NaCu2HgF8 [No. 97] was studied in r²SCAN, where its magnetic moment equals 0.08 μB per atom.
Within r2SCAN+rVV10, TmH2Br [No. 166] is found to have a field gradient Vzz (Br) of 4.88 ×10²¹ V/m², a field gradient's asymmetry (Br) of 0.00, a quadrupole coupling size (Br) of 36.4 MHz and a highest NQR line (Br) of 18.2 MHz.
Within r²SCAN, Mg2NiRuAs2 [No. 72] is found to have a wavelength (dip in reflectance) of 570 nm and a reflectance (dip in reflectance) of 32 %.
Within r²SCAN, Hf3TiN4 [Pm-3m] is found to have an absorption of a small sphere in water (400 to 700 nm) of 61 μm²/μm³ and an absorption of a small sphere in water (700 to 1350 nm) of 1.5 μm²/μm³.
LaNi4Ga [No. 65] was studied in r²SCAN, where its field gradient Vzz (La) equals 6.36 ×10²¹ V/m², its field gradient's asymmetry (La) equals 0.71, its quadrupole coupling size (La) equals 31.7 MHz, its highest NQR line (La) equals 6.42 MHz, its field gradient Vzz (Ga) equals 5.90 ×10²¹ V/m² and its field gradient's asymmetry (Ga) equals 0.90.
Within r²SCAN, Hf2Co2Al [Immm] is found to have a reflectance (450 nm) of 52 %, a reflectance (550 nm) of 54 %, a reflectance (633 nm) of 58 % and a reflectance (650 nm) of 58 %.
Within r²SCAN, AlB2-type CaSi2 [No. 191] is found to have a mean Bader charge (Ca) of 1.35 e and a mean Bader charge (Si) of -0.67 e.
CaMgPtGa [No. 36] was studied in r²SCAN, where its elastic constant (C11) equals 98.3 GPa, its elastic constant (C12) equals 40.0 GPa, its elastic constant (C13) equals 72.8 GPa, its elastic constant (C22) equals 84.3 GPa, its elastic constant (C23) equals 30.7 GPa and its elastic constant (C33) equals 90.4 GPa.
Ta2NbC2 [No. 15] was studied in r²SCAN, where its mean Bader basin volume (Ta) equals 14.4 Å³, its mean Bader basin volume (Nb) equals 13.4 Å³ and its mean Bader basin volume (C) equals 11.3 Å³.
Cs2MnSnBr6 [Fm-3m] was studied in r2SCAN+U+rVV10, where its sizes of spin moments (with spin-orbit coupling, Mn) equals 4.51 μB.
KNa2In3Cl6 [No. 12] was studied in r2SCAN+rVV10, where its formation energy equals -1.55 eV per atom.
Y2SnAt2 [No. 166] was studied in r2SCAN+rVV10 shifted to the HSE06 gap, where its refractive index at 589 nm (across c) equals 1.72 and its refractive index at 589 nm (along c) equals 3.42.